compound, symmetry, case, method, result
Pt-Cu compound Pt₃Cu, Pmmm, +1.2% [001] uniaxial strain, MACE-MPA-0 (machine-learned potential), strain energy Es 1.182 meV per atom; longitudinal stress in uniaxial tension (+) or compression (−) 2.050 GPa
hexagonal ZnS, -, "biaxial ε∥ = -2.4%, (112̄0) plane", DFT (PBE), strain energy Es 9.715 meV per atom; average in-plane stress (tensile positive) -3.074 GPa
InAlN₂ (indium aluminum nitride), P3m1, "[0001] axis strained by +3%, remaining dimensions unchanged", PET-MAD-S 1.6 (machine-learned potential), strain energy Es 12.41 meV per atom; longitudinal stress in uniaxial tension (+) or compression (−) 10.08 GPa
cadmoselite (CdSe), -, +2.4% biaxial (0001) strain at constant perpendicular cell length, bond-order (force field), strain energy Es 11.54 meV per atom; average in-plane stress (tensile positive) 2.656 GPa
double perovskite LiSr₂ReO₆, Fm3̄m, +3% [111] uniaxial strain, PET-MAD-S 1.6 (machine-learned potential), strain energy Es 5.877 meV per atom; longitudinal stress in uniaxial tension (+) or compression (−) 5.122 GPa
Al₅InAs₃P₃, P1, +1.2% [100] uniaxial strain, GFN1-xTB (tight binding), strain energy Es 0.795 meV per atom; longitudinal stress in uniaxial tension (+) or compression (−) 0.944 GPa
rock-salt KF, -, +1% [111] uniaxial strain, DFT-LDA, strain energy Es -0.061 meV per atom; longitudinal stress in uniaxial tension (+) or compression (−) 0.373 GPa
tetragonal BaTiO₃, -, "biaxial ε∥ = +1.5%, (100) plane", PET-MAD-S 1.6 (machine-learned potential), strain energy Es 3.742 meV per atom; average in-plane stress (tensile positive) 2.933 GPa